Sr2TiIrO6 (space group No. 123) / DFT-LDA / elastic modulus C33: 390.6 GPa / elastic modulus C44: 88.21 GPa / Poisson's ratio (Hill): 0.291 / longitudinal wave velocity of the polycrystalline aggregate: 6.960 km s⁻¹ / vt (polycrystal): 3.781 km s⁻¹ / Debye temperature from elastic constants: 553.9 K